Calculated properties

La2Ni4Al3Si (space group P-4m2) by OFR2 → D(E) averaged from about 0.2 eV below to about 0.2 eV above EF 0.733 states/eV per atom